rev-vdW-DF2 predicts that W(CO)6(ads) on clean Mo(110) (coverage 0.89 × 10¹⁴ cm⁻², molecular state) (remark: partly dissociated, with a bond stretched by over 18%) has a shortest interfacial W-Mo bond, adsorbate W to substrate Mo of 2.71 angstrom.